DFT results

| Formula | Case | Method | Remark | Result |
|---|---|---|---|---|
| otherwise H-passivated Si(110) surface | reaction Ga(CH3)2* + H* → GaCH3* + CH4(g) (elimination from an adsorbed fragment; the group's CH3 leaves with the other site's H) at two bonded surface atoms (Ge-Ga(CH3)2 and Ge-H), simulation box cross-sectional area: 1.25 nm2 | transition-state theory on rev-vdW-DF2//r2SCAN+rVV10 | not checked against measurements | log_10 of the elementary rate constant k in s⁻¹ for passage over the barrier at T = 400 °C 0.7; log_10 of the elementary rate constant k in s⁻¹ for passage over the barrier at T = 600 °C 3.5; log_10 of the elementary rate constant k in s⁻¹ for passage over the barrier at T = 800 °C 5.3; log_10 of the elementary rate constant k in s⁻¹ for passage over the barrier at T = 1000 °C 6.5 |
| amorphous SiO2 terminated with free OH groups at 1.4 per nm² | etch step (*O)2SiF2 + HF(g) + NH3(g) → (*O)SiF3 + *OH + NH3(g) (HF breaking the Si-O back bond, with NH3 as the proton's relay; once the site has reacted with 1 HF), at the Si atom initially bonded to two F (1.58, 1.58 Å) and two O (1.59, 1.61 Å), 1.59 Å bond cleaved, 1.45 nm² surface cell | transition-state theory on RPBE//r2SCAN+rVV10 | r2SCAN+rVV10 missed its lab check on barriers; a barrierless path may exist; one patch of a glass that a learned potential made; one site of one small amorphous model; other bonds change too; the saddle may be that of another motion; the surface is metastable, as it has a lower form; this method's largest rise lies between other states | lg k, k in s⁻¹, from an intermediate at 25 °C 8.3; lg k, k in s⁻¹, from an intermediate at 250 °C 10.9 |
| bare Si(111)-(2×2) surface with adatoms | reaction GeH3Cl(g) → GeH3* + Cl* (dissociative adsorption; GeH3 goes to the Si rest atom and Cl to the Si adatom) at an adatom and the nearest rest atom (bare Si and bare Si), slab model with a 1.54 nm² lateral cell | transition-state theory on rev-vdW-DF2//r2SCAN+rVV10 | r2SCAN+rVV10 missed its lab check on barriers | log10 of the rate coefficient in s⁻¹ for crossing the barrier out of the adsorbed state at 800 °C 10.6 |
| Ge(001)-(2×1), bare except at the reaction site | reaction Ga(CH3)2* → GaCH3* + CH3* (decomposition of an adsorbed fragment; the group's CH3 moves to a surface Ge atom that is three or more bonds from its site, and its Ga atom bonds to a surface Ge atom that is two bonds from its site) at the two atoms of one dimer (Ge-Ga(CH3)2 and Ge-CH3), slab model with a 2.56 nm² lateral cell | transition-state theory on r2SCAN+rVV10 | this method missed its lab check on barriers; may be too high, as neighbouring dimers tilt alike at a saddle | log10 of the rate coefficient for crossing the barrier, in s⁻¹, at 300 °C 7.9; log10 of the rate coefficient for crossing the barrier, in s⁻¹, at 400 °C 8.5; log10 of the rate coefficient for crossing the barrier, in s⁻¹, at 500 °C 9.0 |